First-principles data

With r2SCAN+rVV10, we obtain for Na3Ce3PaS8 (space group R-3m) a width of the fully spin-polarized energy window below the VBM of 2.36 eV and an opposite-spin conduction band edge above the CBM of 0.23 eV.
With r2SCAN+rVV10, we obtain for AcK2PuSe4 (space group P2/m) a width of the fully spin-polarized energy window below the VBM of 1.11 eV and an opposite-spin conduction band edge above the CBM of 1.05 eV.